Calculated properties

When CdTa(BF4)F6 in P21/c (anion: F) is calculated with r2SCAN, the reaction energy for hydrolysis to HF is 0.16 eV per H₂O.